First-principles data

Calculations on the recoil ejection of S from the surface of S/Mo(110) at a coverage of 7.2 atoms/nm² (kick along the outward normal to the S atom, which has 4 S-Mo bonds to the surface and lies 0.01 Å below the highest atom, 0.84 nm² cell at 0 K) with r2SCAN molecular dynamics (remark: not checked against measurements) yield an estimated residual outward kinetic energy of S after escape, for a recoil energy of 6.345 eV of 0.16 eV and an estimated residual outward kinetic energy of S after escape, for a recoil energy of 8.582 eV of 2.51 eV.